Calculated properties

formula, symmetry, case, method, remark, result
MnCo5Al4, P4/mmm, at 5 GPa, GGA-PBEsol, -, DOS near E_F (about ±0.2 eV) 0.503 states/eV per atom; spin polarization ratio near the Fermi energy 52.15 %; maximum local spin moment 2.613 μ_B
AuZn2Ga, P4/mmm, -, r²SCAN, -, DOS near E_F (about ±0.2 eV) 0.266 states/eV per atom; ⟨v_F⟩ 10.22 10⁵ m/s
La3FeSn, P4mm, -, vdW-DF3-opt1, -, DOS near E_F (about ±0.2 eV) 0.532 states/eV per atom
Sn2C3, Imma, -, MS-PBEl, "doubtful: the k-mesh, or the interpolation on it, may be too coarse", DOS near E_F (about ±0.2 eV) 0.327 states/eV per atom
Y5N, R-3m, -, r²SCAN, -, DOS near E_F (about ±0.2 eV) 1.004 states/eV per atom; G_VRH 27.18 GPa; Hill Young's modulus E_H 69.86 GPa; c11 112.9 GPa; c12 38.19 GPa; c13 17.26 GPa
Ti3Ni, I4/mmm, -, DFT-LDA, -, DOS near E_F (about ±0.2 eV) 1.454 states/eV per atom
SrSi6, P4/mmm, -, GGA-PBEsol, -, DOS near E_F (about ±0.2 eV) 0.520 states/eV per atom
NbMoAl6, P4/mmm, -3% uniaxial strain along [001], HSEsol, -, DOS near E_F (about ±0.2 eV) 0.312 states/eV per atom; energy relative to the unstrained structure 13.09 meV/atom; σ_uniaxial (tensile > 0) -8.838 GPa
Pd3Au2Ga2, C2/m, -3% uniaxial strain along [001], GGA-PBEsol, "doubtful: the cells may differ in a second way, such as a distortion that only some of them made, so their differences needn't come from the stated change", DOS near E_F (about ±0.2 eV) 0.344 states/eV per atom; energy relative to the unstrained structure -1.118 meV/atom; σ_uniaxial (tensile > 0) -0.467 GPa
Ni7Sb, Fm-3m, -, GGA-PBEsol, -, DOS near E_F (about ±0.2 eV) 1.390 states/eV per atom; spin polarization ratio near the Fermi energy -51.69 %; maximum local spin moment 0.481 μ_B
YCrFeCoC, Pmmm, -1.5% biaxial strain in the (001) plane, GGA-PBEsol, -, DOS near E_F (about ±0.2 eV) 0.869 states/eV per atom; spin polarization ratio near the Fermi energy -15.24 %; maximum local spin moment 1.195 μ_B; energy relative to the unstrained structure 5.851 meV/atom; direction-averaged in-plane stress σ_ip (positive for tension) -5.778 GPa
NbSiC2, R3m, -, rev-vdW-DF2, -, DOS near E_F (about ±0.2 eV) 0.554 states/eV per atom; ⟨v_F⟩ 2.968 10⁵ m/s
Mn2Au3, I4/mmm, -, BEEF-vdW, -, DOS near E_F (about ±0.2 eV) 0.449 states/eV per atom; spin polarization ratio near the Fermi energy -31.65 %; maximum local spin moment 3.939 μ_B
PdHF6, C2/m, "+1.5% biaxial strain in the (001) plane, other dimensions held", rev-vdW-DF2, "doubtful: the average over energy may be far from the value at the Fermi level itself, and can even change the other way", DOS near E_F (about ±0.2 eV) 0.819 states/eV per atom
W4Ni, I4/m, -2% biaxial strain in the (001) plane, GGA-PBEsol, -, DOS near E_F (about ±0.2 eV) 0.810 states/eV per atom; energy relative to the unstrained structure 11.08 meV/atom; direction-averaged in-plane stress σ_ip (positive for tension) -5.723 GPa
SnHfReS6, P3m1, -, r2SCAN+rVV10, -, DOS near E_F (about ±0.2 eV) 0.148 states/eV per atom; spin polarization ratio near the Fermi energy 2.63 %; maximum local spin moment 2.529 μ_B
Ti8Rh, I4/mmm, at 12 GPa, SOGGA11, -, DOS near E_F (about ±0.2 eV) 1.745 states/eV per atom
Ti6CoPt, I4/mmm, -2% biaxial strain in the (001) plane, r2SCAN+SOC, "doubtful: the average over energy may be far from the value at the Fermi level itself, and can even change the other way", DOS near E_F (about ±0.2 eV) 1.156 states/eV per atom
β-W-type Nb3In, -, -2% biaxial strain in the (001) plane, MS0, -, DOS near E_F (about ±0.2 eV) 1.344 states/eV per atom; energy relative to the unstrained structure 12.99 meV/atom; direction-averaged in-plane stress σ_ip (positive for tension) -5.737 GPa
CuAl6, I4/mmm, "-2.25% biaxial strain in the (001) plane, other dimensions held", WC, -, DOS near E_F (about ±0.2 eV) 0.352 states/eV per atom
Ce3Co2Zn2, C2/m, at 9 GPa, SOGGA, -, DOS near E_F (about ±0.2 eV) 1.407 states/eV per atom
Mn5Pt4Au, P4/mmm, -, HLE17, not the ground state, DOS near E_F (about ±0.2 eV) 0.419 states/eV per atom; maximum local spin moment 4.290 μ_B
TaCo2, Fd-3m, no spin, WC, -, DOS near E_F (about ±0.2 eV) 1.547 states/eV per atom; total energy with respect to the ferromagnetically initialised solution 5.71 meV per Co atom
La3Hg2Sn4, C2/m, -, GGA-PBEsol, -, DOS near E_F (about ±0.2 eV) 0.395 states/eV per atom; G_VRH 28.99 GPa; Hill Young's modulus E_H 74.51 GPa; ν_VRH 0.285; v_L (polycrystal) 3.377 km s⁻¹; v_t (polycrystal) 1.851 km s⁻¹